DFT results

r2SCAN+rVV10 gives trigonal W2MoSe6 in P3m1, trigonal a density ρ of 8.13 g cm⁻³.

r2SCAN+rVV10 gives trigonal V5Te8 in P-3m1, trigonal a density ρ of 6.48 g cm⁻³.

r²SCAN gives tetragonal Sr2Au4ZnIn3 in P-4m2, tetragonal a density ρ of 9.37 g cm⁻³.

r²SCAN predicts that tetragonal Sr2LaRh4Sb3 in P-4m2, tetragonal has a density ρ of 7.79 g cm⁻³.

r2SCAN+rVV10 predicts that RbPaF6 in Cmme has a density ρ of 4.85 g cm⁻³.

r²SCAN predicts that orthorhombic Mg3Pd3In2 in Immm, orthorhombic (remark: elastically unstable) has a density ρ of 6.94 g cm⁻³.

r²SCAN gives orthorhombic SrPdZn2Si in Imm2, orthorhombic a density ρ of 6.08 g cm⁻³.

r²SCAN gives rhombohedral Ag7InF12 in R-3, rhombohedral a density ρ of 6.04 g cm⁻³.

r²SCAN gives orthorhombic Zn4Ga3 in Immm, orthorhombic (remark: elastically unstable) a density ρ of 7.15 g cm⁻³.

r²SCAN gives orthorhombic BaPd5Bi2 in Immm, orthorhombic a density ρ of 10.3 g cm⁻³.

r²SCAN gives orthorhombic Cr2Fe in Fmmm, orthorhombic (remark: elastically unstable) a density ρ of 6.83 g cm⁻³.

r2SCAN+U gives Sr2MnHfO6 in I4/m a density ρ of 6.83 g cm⁻³.

r2SCAN+rVV10 predicts that rhombohedral La2C in R-3m, rhombohedral has a density ρ of 5.80 g cm⁻³.

r2SCAN+U gives monoclinic MgV3O8 in Cm, monoclinic a density ρ of 3.69 g cm⁻³. In the lab, MgV3O8 (orthorhombic) shows a density of 3.42 g/cm³ (calculated from unit cell, X-ray).

r²SCAN predicts that tetragonal Ba2Pt4Ge3As in P-4m2, tetragonal has a density ρ of 10.7 g cm⁻³.

r²SCAN predicts that monoclinic CsGa(SeO3)2 in C2/m, monoclinic has a density ρ of 4.53 g cm⁻³.